Q: What does r²SCAN give for MoNiN2 in P63/mmc?
A: The lowest optical vibration at Γ is 93 cm⁻¹ and the highest vibration at Γ, without the longitudinal shift is 684 cm⁻¹.

Q: What does r²SCAN give for Ni3FeGe4 in Pm?
A: The lowest optical vibration at Γ is 107 cm⁻¹ and the highest vibration at Γ, without the longitudinal shift is 303 cm⁻¹.